Computed values

HSE06 run on C2H6ClN3OS in #14 finished: calculated least direct gap = 4.90 eV, calculated band gap with spin-orbit coupling = 4.79 eV
r2SCAN shifted to the HSE06 gap run on Rb2CuF5 in #123 finished: refractive index at long wavelengths = 1.54, electronic permittivity = 2.36, refractive index at 589 nm = 1.57, birefringence at long wavelengths = 0.112, birefringence at 589 nm = 0.150, Abbe number = 18
r2SCAN run on BaCaZnIn in #216 finished: colour CIELAB (L*) = 82, colour CIELAB (a*) = -3, colour CIELAB (b*) = -1, colour CIELAB (C*) = 3
r2SCAN+rVV10 run on YCl4 in #12 finished: nearest neighbours (Cl–Cl) = 2.00 Å, nearest neighbours (Y–Cl) = 2.63 Å
r2SCAN run on FeRh5In4 in #123 finished: nearest neighbours (Fe–Rh) = 2.61 Å, nearest neighbours (Rh–In) = 2.76 Å
r2SCAN run on Sr2Pd5P2 in #123 finished: bulk modulus = 101 GPa
r2SCAN run on Y2GaGe in #38 finished: states at the Fermi level = 0.35 per eV per atom
r2SCAN run on La2NiCuC in #123 finished: colour CIELAB (L*) = 79, colour CIELAB (a*) = -9, colour CIELAB (b*) = 9, colour CIELAB (C*) = 13
r2SCAN run on Au2Sb in #63 finished: interband ε2 (0.5 eV) = 98, interband ε2 (0.75 eV) = 75, interband ε2 (1 eV) = 52, interband ε2 (1.25 eV) = 34, interband ε2 (1.5 eV) = 30, interband ε2 (2 eV) = 19
r2SCAN with spin–orbit coupling run on C8H24N7Ta in C2/m finished: valence spin splitting = 0.00 meV, valence spin splitting coefficient α = 0.00 eV Å, conduction spin splitting = 0.00 meV, conduction spin splitting coefficient α = 0.00 eV Å
r2SCAN run on CaIn2Sn in #123 (remark: metallic, and in good metals electrons carry most of the heat) finished: bulk over shear modulus = 2.63, longitudinal sound speed = 3.31 km/s, transverse sound speed = 1.66 km/s, mean sound speed = 1.86 km/s, Debye temperature = 187 K, minimum lattice thermal conductivity = 0.42 W/(m K)
HSE06 run on EuCrTeO6 in #163 finished: calculated least direct gap = 1.81 eV